A Ga atom (bonded to 4 O; 3.71 Å from the defect) at an O vacancy holding one H (charge +1; as H on metal; the missing O was bonded to 2 In and 1 Zn; nearest metals In at 2.1 Å, Zn at 2.5 Å, In at 2.6 Å, Zn at 2.9 Å and Zn at 3.7 Å) in amorphous InGaZnO4 of low density (4.75 g/cm³) was studied in LAK on r2SCAN geometries (remark: such values missed their lab check; a learned potential made the glass), where its ⁷¹Ga C_Q equals -18.3 MHz.

A Ga atom (bonded to 4 O at 1.80 to 1.93 Å) in a-InGaZnO (In:Ga:Zn = 2:2:1) (pristine, quenched model 1) was studied in LAK on r2SCAN geometries (remark: such values missed their lab check; a learned potential made the glass), where its ⁷¹Ga C_Q equals 23.8 MHz.

Within r²SCAN, a Ga atom (bonded to 4 O; 3.93 Å from the defect) at an O vacancy (charge 0; the missing O was bonded to 1 In and 2 Ga; nearest metals In at 1.5 Å, Ga at 1.8 Å, Ga at 2.5 Å, Ga at 3.4 Å and Ga at 3.7 Å) in amorphous oxide of In and Ga in the atomic ratio 1:5 (remark: such values missed their lab check; a learned potential made the glass; the sign means little, as η is near 1) is found to have a ⁷¹Ga C_Q of -26.7 MHz and an EFG asymmetry parameter η of 0.92.

Within LAK on r2SCAN geometries, a Ga atom (bonded to 5 O; 3.84 Å from the defect) at an O vacancy (charge 0; the missing O was bonded to 1 Ga and 3 Zn; nearest metals Zn at 1.4 Å, Ga at 1.6 Å, Zn at 2.0 Å, Zn at 2.0 Å and Ga at 3.1 Å) in amorphous In-Ga-Zn oxide (In:Ga:Zn = 1:3:2) (remark: such values missed their lab check; a learned potential made the glass) is found to have a ⁷¹Ga C_Q of 20.4 MHz.

A Ga atom (bonded to 4 O at 1.85 to 1.93 Å) in glassy Ga₂O₃ (pristine, quenched model 3) was studied in r2SCAN with semicore states (remark: such values missed their lab check; a learned potential made the glass), where its ⁷¹Ga C_Q equals 27.4 MHz.

A Ga atom (bonded to 4 O; 3.39 Å from the defect) at an O vacancy holding one H (charge -1; as H on metal; the missing O was bonded to 3 Ga; nearest metals Ga at 1.8 Å, Ga at 2.0 Å, Ga at 2.3 Å, In at 2.8 Å and Ga at 2.9 Å) in amorphous In-Ga-Zn oxide (In:Ga:Zn = 1:4:1) was studied in HSE06 on r2SCAN geometries (remark: such values missed their lab check; a learned potential made the glass; metals trap two of the electrons, and in HSE06 such forms are almost never as stable as charge +1; includes a lasting rearrangement of the glass), where its ⁷¹Ga C_Q equals -24.3 MHz.

A Ga atom (bonded to 4 O; 3.27 Å from the defect) at interstitial H (charge -1; as H on metal; nearest metals Zn at 1.6 Å, Ga at 2.4 Å, Zn at 2.8 Å, Zn at 2.9 Å and Zn at 3.0 Å) in a-InGaZnO (In:Ga:Zn = 1:3:6) was studied in HSE06 on r2SCAN geometries (remark: such values missed their lab check; a learned potential made the glass; usually not the lowest form at this charge), where its ⁷¹Ga C_Q equals 15.8 MHz.

Within HSE06 on r2SCAN geometries, a Ga atom (neighbours O at 1.87, 1.90, 1.93 and 1.97 Å; H at 1.69 Å; nearest metal Ga at 2.91 Å; 1.69 Å from the defect) at an O vacancy holding one H (charge +1; as H on metal; the missing O was bonded to 1 In and 2 Ga; nearest metals Ga at 2.0 Å, In at 2.0 Å, Ga at 2.4 Å, Ga at 3.5 Å and Zn at 3.5 Å) in a-InGaZnO (In:Ga:Zn = 2:3:1) (remark: such values missed their lab check; a learned potential made the glass) is found to have a ⁷¹Ga C_Q of 15.5 MHz and an EFG asymmetry parameter η of 0.35.

Within LAK on r2SCAN geometries, a Ga atom (bonded to 5 O; 2.82 Å from the defect) at an O vacancy holding one H (charge -1; as H on metal; the missing O was bonded to 3 Ga; nearest metals Ga at 1.8 Å, Ga at 1.9 Å, Ga at 2.3 Å, Zn at 3.1 Å and Zn at 3.2 Å) in amorphous oxide of Ga and Zn in the atomic ratio 1:1 (remark: such values missed their lab check; a learned potential made the glass; metals trap two of the electrons, and in HSE06 such forms are almost never as stable as charge +1) is found to have a ⁷¹Ga C_Q of -20.0 MHz.

Within LAK on r2SCAN geometries, a Ga atom (bonded to 4 O; 3.87 Å from the defect) at an O vacancy (charge +2; the missing O was bonded to 3 Ga; nearest metals Ga at 2.5 Å, Ga at 2.7 Å, Ga at 3.3 Å, Zn at 3.3 Å and Zn at 3.4 Å) in amorphous In-Ga-Zn oxide (In:Ga:Zn = 1:2:1) (remark: such values missed their lab check; a learned potential made the glass; includes a lasting rearrangement of the glass) is found to have a ⁷¹Ga C_Q of 13.3 MHz.

A Ga atom (bonded to 5 O; 3.50 Å from the defect) at an O vacancy holding one H (charge +1; as H on metal; the missing O was bonded to 3 In; nearest metals In at 2.0 Å, In at 2.2 Å, In at 2.2 Å, Ga at 3.0 Å and Zn at 3.1 Å) in a-InGaZnO (In:Ga:Zn = 4:2:3) was studied in HSE06 on r2SCAN geometries (remark: such values missed their lab check; a learned potential made the glass), where its ⁷¹Ga C_Q equals 13.1 MHz.

A Ga atom (with a share of the trapped electrons; neighbours O at 1.88, 1.89 and 1.92 Å; nearest metal Ga at 2.41 Å; 4.38 Å from the defect) at interstitial H (charge -1; as a hydroxyl; nearest metals Ga at 2.5 Å, Ga at 2.5 Å, Zn at 2.9 Å, Ga at 3.0 Å and Ga at 3.2 Å) in amorphous oxide of Ga and Zn in the atomic ratio 2:1 was studied in LAK on r2SCAN geometries (remark: such values missed their lab check; a learned potential made the glass; metals trap two of the electrons, and in HSE06 such forms are almost never as stable as charge +1; includes a lasting rearrangement of the glass), where its ⁷¹Ga C_Q equals -22.6 MHz and its EFG asymmetry parameter η equals 0.26.

A Ga atom (neighbours O at 1.91, 1.95, 1.98 and 2.02 Å; H at 1.67 Å; nearest metal Ga at 2.89 Å; 1.67 Å from the defect) at an O vacancy holding one H (charge +1; as H on metal; the missing O was bonded to 2 Ga and 1 Zn; nearest metals Ga at 1.9 Å, Zn at 1.9 Å, Ga at 2.4 Å, Ga at 2.4 Å and Ga at 3.4 Å) in a-InGaZnO (In:Ga:Zn = 2:1:1) was studied in HSE06 on r2SCAN geometries (remark: such values missed their lab check; a learned potential made the glass), where its ⁷¹Ga C_Q equals 6.3 MHz and its EFG asymmetry parameter η equals 0.71.

Within HSE06 on r2SCAN geometries, a Ga atom (bonded to 4 O; 3.95 Å from the defect) at an O vacancy holding two H (charge 0; as two H on metals; the missing O was bonded to 2 In, 1 Ga and 1 Zn; nearest metals Zn at 1.9 Å, Ga at 2.1 Å, In at 2.5 Å, In at 3.1 Å and In at 3.6 Å) in a-InGaZnO (In:Ga:Zn = 3:2:1) (remark: such values missed their lab check; a learned potential made the glass; the sign means little, as η is near 1) is found to have a ⁷¹Ga C_Q of 8.8 MHz.

Within LAK on r2SCAN geometries, a Ga atom (bonded to 5 O; 3.49 Å from the defect) at interstitial H (charge -1; as H on metal; nearest metals Zn at 1.6 Å, Zn at 1.7 Å, In at 2.9 Å, In at 3.1 Å and Zn at 3.3 Å) in a-InGaZnO (In:Ga:Zn = 2:1:3) (remark: such values missed their lab check; a learned potential made the glass; usually not the lowest form at this charge) is found to have a ⁷¹Ga C_Q of 14.6 MHz.

Within LAK on r2SCAN geometries, a Ga atom (with a share of the trapped electrons; neighbours O at 1.86, 1.93 and 1.99 Å; nearest metal Zn at 2.39 Å; 4.5 Å from the defect) at an O vacancy holding one H (charge -1; as H on metal; the missing O was bonded to 1 Ga and 2 Zn; nearest metals Zn at 1.6 Å, Zn at 1.9 Å, Ga at 2.0 Å, Zn at 2.9 Å and Ga at 3.3 Å) in a-InGaZnO (In:Ga:Zn = 1:1:2) (remark: such values missed their lab check; a learned potential made the glass; it may ionize in a larger cell; metals trap two of the electrons, and in HSE06 such forms are almost never as stable as charge +1) is found to have a ⁷¹Ga C_Q of -29.2 MHz and an EFG asymmetry parameter η of 0.29.

A Ga atom (bonded to 4 O; 2.80 Å from the defect) at interstitial H (charge +1; as a hydroxyl; nearest metals In at 2.7 Å, Ga at 2.7 Å, In at 2.7 Å, Ga at 2.8 Å and In at 2.9 Å) in amorphous oxide of In and Ga in the atomic ratio 1:1 was studied in HSE06 on r2SCAN geometries (remark: such values missed their lab check; a learned potential made the glass; includes a lasting rearrangement of the glass), where its ⁷¹Ga C_Q equals 6.8 MHz.